Computed values

- hexagonal Ti2Sn [P63/mmc], substitutional Sb impurity at the Sn site, on 1 of 12 sublattice sites: rMS-RPBEl (remark: doubtful: it includes the strain energy of another functional's geometry) substitution energy -0.10 eV
- Ni, substitutional W, on 1 of 27 sublattice sites: GGA-PBEsol a-axis length 3.482 Å, ⟨d⟩ from the doped site to its 12 NNs 2.471 Å, relative change in mean atomic volume 1.559 %
- hexagonal YHBrI [P63mc], 2D sheet, thickness 1 layer: r2SCAN+D3(BJ) (remark: doubtful) ionization potential 6.39 eV
- tetragonal TaV2Co5 [I4/mmm]: MACE-MPA-0 (machine-learned potential) lowest zone-centre optic mode frequency (negative when imaginary) 105.7 cm⁻¹
- MgLa2HfO6, (11-20) surface slab, ~11 Å thick, outermost O replaced by S: GGA-PBEsol ionization potential 6.98 eV
- monoclinic Pd3Ni7 [C2/m]: r²SCAN minimum nearest-neighbour distance 2.517 Å
- monoclinic Ca4Ag4Te4ICl3 [Cm]: DFT-LDA theoretical E_gap 1.64 eV
- tetragonal Rh2PdSi2 [P4/mbm], (100) surface plane, thickness t = 13.8 Å: HISS (remark: doubtful: it includes the strain energy of another functional's geometry) surface energy per unit area 2.31 J m-2